Computed values

| Compound | Symmetry | System | Functional | Remark | Result | measured |
|---|---|---|---|---|---|---|
| trigonal Ti2V4W3 | P-3m1 | (10-11) slab, 10.2 Å slab | vdW-DF-C09 | - | total magnetic moment per atom 0.3 μB/atom | - |
| Sb4TeSe5 | Cm | - | r²SCAN+D3(BJ) | - | incompressibility 33 GPa | - |
| trigonal Co3AuSn2 | P-3m1 | (10-10) slab, 7.5 Å slab | HSE06 | - | total magnetic moment per atom 1.0 μB/atom | - |
| tetragonal Hf5NbFe4 | P4/mmm | (110) slab, 4.4 Å slab | PBEsol | doubtful | DOS near E_F (about ±0.2 eV) 1.190 states/eV per atom | - |
| tetragonal TiV3 | P4/nmm | (100) slab, 8.9 Å slab | vdW-DF-C09 | doubtful: it includes the strain energy of another functional's geometry | γ_surf 2.7 J m-2 | - |
| cubic WMn2 | Fd-3m | neutral W_Mn, 24-site supercell, μ_W at the W-rich limit | HSE06 | doubtful: it includes the strain energy of another functional's geometry | formation energy 0.7 eV | - |
| Au5Sn | R32 | Pd substituting for Sn, 1 in 4 | HISS | doubtful | DOS near E_F (about ±0.4 eV) 0.298 states/eV per atom | - |
| tetragonal Ti5Ru4Ga | P4/mmm | (110) slab, 4.3 Å slab | LDA | doubtful: it includes the strain energy of another functional's geometry | γ_surf 2.6 J m-2 | - |
| orthorhombic La4Ni3O8 | Fmmm | - | r2SCAN | - | DOS near E_F (about ±0.4 eV) 0.220 states/eV per atom | - |
| orthorhombic Pd2Au12AlIn | Cmmm | - | PET-OMAD-S (machine-learned potential) | - | G_H 28.17 GPa; Young's modulus E in the Hill approximation 79.81 GPa; max. Γ phonon freq. (computed cell) 197.5 1/cm; excess enthalpy over a mechanical mixture of I4/mmm PdAu6In and I4/mmm PdAu6Al 5.065 meV per atom; isotropic Poisson ratio (VRH) 0.417; aggregate compressional wave velocity V_P 3.406 km s⁻¹ | - |
| BaZnTiSe4 | P4/nbm | - | HSEsol+SOC | - | calculated bandgap energy 2.6 eV | - |
| tetragonal AgZnGa | I4mm | In_Zn, on 1 of 9 sublattice sites | PET-MAD-S 1.6 (machine-learned potential) | - | substitution energy E_sub 0.3 eV | - |
| YBiO2F2 | P-4m2 | neutral Y vacancy, 24-atom cell | DD-RSH-CAM | doubtful | calculated largest gap near E_F 2.668 eV | - |
| Zn7S5Te2 | P1 | P substituting for S (site 3 of 5), 1 in 10 | PBEsol | - | calculated largest gap near E_F 0.971 eV; calculated highest occupied to lowest unoccupied eigenvalue gap 0.000 eV | - |
| orthorhombic Ca3RhCu | Pmmn | (001) slab, 12.9 Å slab | rVV10 | - | calculated bandgap energy 0.0 eV | - |
| Y2Rh4AlGe3 | P-4m2 | - | r2SCAN | - | DOS near E_F (about ±0.4 eV) 0.550 states/eV per atom | - |
| tetragonal V2Se | P4/nmm | two-dimensional crystal, 1 layer thick | r²SCAN+D3(BJ) | - | DOS near E_F (about ±0.2 eV) 0.794 states/eV per atom | - |
| rhombohedral Ba3Ca3As4P2 | R32 | - | MACE-MPA-0 (machine-learned potential) | - | G_H 20.93 GPa; Young's modulus E in the Hill approximation 52.93 GPa; max. Γ phonon freq. (computed cell) 204.7 1/cm; excess enthalpy over a mechanical mixture of P-6m2 BaCaAs2 and P-6m2 BaCaP2 13.13 meV per atom; isotropic Poisson ratio (VRH) 0.264; aggregate compressional wave velocity V_P 4.023 km s⁻¹ | - |
| monoclinic Ba4GeBr4 | C2/m | - | GAM | doubtful: it includes the strain energy of another functional's geometry | ΔH_f -1.5 eV/atom | - |
| trigonal Ag2Cu3In | P3m1 | neutral Vac_Cu (site 1 of 6), simulation box of 48 atoms | SG4 | - | DOS near E_F (about ±0.4 eV) 0.321 states/eV per atom | - |
| SnGe4S3Te2 | R3m | (11-20) surface, 6.0 Å film | r2SCAN | - | ionization energy 4.8 eV | - |
| TiMo2Al2 | - | (100) film, about 10 Å thick (on the ordered crystal's own axes) | PBEsol | - | lattice parameter a 3.367 angstrom; b-axis length 6.727 angstrom; nearest-neighbor distance averaged over all atoms 2.542 angstrom; thickness between the outermost atoms 8.959 angstrom | - |
| orthorhombic Y2SSe2 | Immm | (010) slab, 5.6 Å slab | r2SCAN | - | ionization energy 5.9 eV | - |
| Hg2As3Br | C2/c | Zn substituting for Hg, 1 in 12 | r2SCAN | - | lattice parameter a 8.151 angstrom; b-axis length 9.365 angstrom; c-axis lattice parameter 8.218 angstrom; mean distance between the dopant and its 2 nearest neighbours 2.494 angstrom; relative change in volume per atom -1.054 % | - |
| BaCa4Mg | P4/mmm | Pb substituting for Mg, 1 in 4 | MACE-MPA-0 (machine-learned potential) | - | substitution energy E_sub -1.1 eV | - |
| tetragonal Ti2Ru3IrAl2 | P4/mmm | neutral Ru_Ti, 32-atom cell, chemical potentials of the pure elements | PBEsol | - | formation energy 2.5 eV | - |
| monoclinic LaGa3 | C2/m | (100) slab, 10.9 Å slab | r2SCAN | - | γ_surf 0.9 J m-2 | - |
| CoPd2Ni | Cmmm | Pt substituting for Ni, 1 in 8 | r2SCAN | doubtful: the cell isn't fully relaxed | substitution energy E_sub -0.4 eV | - |
| tetragonal CdO | I4/mcm | - | MACE-MPA-0 (machine-learned potential) | - | ΔH_f -1.1 eV/atom | CdO (NaCl structure, Fm-3m): formation enthalpy -61 kcal/mol |
| Ta2Ti3C5 | Immm | (010) surface, 4.4 Å film | HSE06 | - | DOS near E_F (about ±0.2 eV) 0.273 states/eV per atom | - |
| orthorhombic MgVO3 | Cmcm | Au_V, with 25% gold | HSE06 | - | average nearest-neighbor distance at the doped site 1.962 angstrom; relative change in volume per atom 1.109 % | - |
| W2NiP3 | C2/m | (100) surface, 18.2 Å film | mBEEF | - | WF 4.7 eV | - |